Simulation summary

Ga6AlSn (No. 123) by r²SCAN → average QTAIM atomic volume of Ga 19.0 Å^3, average QTAIM atomic volume of Al 14.3 Å^3, average QTAIM atomic volume of Sn 23.6 Å^3
LaMg3Zn2 (No. 12) by r²SCAN → average QTAIM atomic volume of La 26.7 Å^3, average QTAIM atomic volume of Mg 10.7 Å^3, average QTAIM atomic volume of Zn 39.4 Å^3
Ti2RhAl3 (No. 194) by r²SCAN → average QTAIM atomic volume of Ti 12.4 Å^3, average QTAIM atomic volume of Rh 30.8 Å^3, average QTAIM atomic volume of Al 12.5 Å^3
CsBeI3 (No. 12) by r2SCAN+rVV10 → average QTAIM atomic volume of Cs 40.2 Å^3, average QTAIM atomic volume of Be 2.7 Å^3, average QTAIM atomic volume of I 51.6 Å^3
FeAlBr6 (Cm) by r2SCAN+U+rVV10 → average QTAIM atomic volume of Fe 12.5 Å^3, average QTAIM atomic volume of Al 5.4 Å^3, average QTAIM atomic volume of Br 40.9 Å^3
La2PtAl (No. 38) by r²SCAN → average QTAIM atomic volume of La 25.9 Å^3, average QTAIM atomic volume of Pt 35.4 Å^3, average QTAIM atomic volume of Al 21.6 Å^3
Au2Sb (Cmcm) by r²SCAN → average QTAIM atomic volume of Au 20.7 Å^3, average QTAIM atomic volume of Sb 21.0 Å^3
KCaCu2Cl6 (No. 2) by r2SCAN+U+rVV10 → average QTAIM atomic volume of K 21.0 Å^3, average QTAIM atomic volume of Ca 13.0 Å^3, average QTAIM atomic volume of Cu 16.8 Å^3, average QTAIM atomic volume of Cl 34.1 Å^3
Ti4NbGa3 (No. 140) by r²SCAN → average QTAIM atomic volume of Ti 12.3 Å^3, average QTAIM atomic volume of Nb 17.8 Å^3, average QTAIM atomic volume of Ga 21.4 Å^3
RaSrN4 (C2) by r²SCAN → average QTAIM atomic volume of Ra 28.5 Å^3, average QTAIM atomic volume of Sr 17.9 Å^3, average QTAIM atomic volume of N 15.2 Å^3
SrYAgSe3 (No. 11) by r2SCAN+rVV10 → average QTAIM atomic volume of Ag 19.4 Å^3, average QTAIM atomic volume of Sr 19.5 Å^3, average QTAIM atomic volume of Y 15.0 Å^3, average QTAIM atomic volume of Se 33.9 Å^3
NiRh3Zn6 (No. 11) by r²SCAN → average QTAIM atomic volume of Ni 12.6 Å^3, average QTAIM atomic volume of Rh 16.5 Å^3, average QTAIM atomic volume of Zn 11.4 Å^3
Y4RhPt3 (No. 25) by r²SCAN → average QTAIM atomic volume of Y 15.2 Å^3, average QTAIM atomic volume of Rh 27.1 Å^3, average QTAIM atomic volume of Pt 29.0 Å^3
SrCa8Mg4 (No. 139) by r²SCAN → average QTAIM atomic volume of Sr 30.1 Å^3, average QTAIM atomic volume of Ca 25.1 Å^3, average QTAIM atomic volume of Mg 64.0 Å^3
BaRu(AsO4)2 (No. 147) by r²SCAN → average QTAIM atomic volume of Ba 24.9 Å^3, average QTAIM atomic volume of Ru 10.5 Å^3, average QTAIM atomic volume of As 7.9 Å^3, average QTAIM atomic volume of O 14.8 Å^3
SrLa2Zn (No. 123) by r²SCAN → average QTAIM atomic volume of Sr 30.5 Å^3, average QTAIM atomic volume of La 42.8 Å^3, average QTAIM atomic volume of Zn 32.3 Å^3